First-principles data

V3Al [Pm-3n] by DFT (PBE) → formation energy from the elements -0.15 eV atom⁻¹
Cd₃Hg₃Se₂Te₄ [P3m1] by PBE+D3(BJ) → theoretical bandgap 0.00 eV
CuZr [Cm], +1.5% biaxial strain in the (001) plane by DFT (PBE) → volume per atom 17.8 Å3/atom
Pt₃RuSi₄Zr₄ [Pm] by r2SCAN meta-GGA → electronic DOS in a window of about ±0.4 eV centered on the Fermi energy 0.479 states/eV per atom